When the (101) surface of La2Sb [P4/nmm] (8.2 Å film) is calculated with HSE06, the computed band gap is 0.00 eV. In experiments on bulk La2Sb (I4/mmm), the band gap is 0 eV (a metal, no gap). We ran HSE06 on MgPt4Pd4 [I4/mmm] and found that its computed band gap is 0.00 eV. When the (11-20) facet of AlBN2 [R3m] (film 8.5 angstroms in thickness) is calculated with sX-LDA, the computed band gap is 3.42 eV. We ran PBEsol on CaScTiPt2 [I-4m2] and found that its computed band gap is 0.00 eV. We ran HISS on Nb7WCo16 [P-43m] and found that its computed band gap is 0.00 eV. When a sheet of CaZnAsCl [R-3m] (1 layer) is calculated with HSE06+D3, the computed band gap is 1.83 eV. When Na2AlGaP2H2 [Cm] is calculated with PBEsol, the computed band gap is 1.94 eV. We ran HSE12s+SOC on the (100) facet of BaAu2GaGe [P4/nmm] (film 9.2 angstroms in thickness) and found that its computed band gap is 0.00 eV. When a two-dimensional (2D) nanosheet of PbZnTe2 [P3m1] (1 monolayer) is calculated with HISS+SOC, the computed band gap is 1.64 eV. When the (11-20) facet of B4PAs2Sb [R3m] (film 3.4 angstroms in thickness) is calculated with r²SCAN, the computed band gap is 1.49 eV. We ran r²SCAN on the (110) surface of Bi2SeO6 [Ccce] (8.0 Å film) and found that its computed band gap is 3.14 eV. When spinel CdAl2O4 is calculated with HSE06, the computed band gap is 4.50 eV.